Simulation summary

1. 4H hexagonal Ag, +2.4% uniaxial strain along [11-20], other dimensions held: WC calculated electronic band gap 0.00 eV; vs lab value: unstrained Ag (Fm-3m): band gap = 0 eV (a metal, no gap)
2. Zn2Pt4YCa in P-6m2: HSE12s calculated electronic band gap 0.00 eV
3. TlRb4F5 in I4: HISS calculated electronic band gap 6.22 eV
4. Sn2Ge3Se2Te3 in R3m: SCAN0 calculated electronic band gap 0.97 eV